First-principles data

Calculations on Rb2Ba9O9 [#139] with r2SCAN meta-GGA yield an atomic volume of 26.1 Å^3/atom.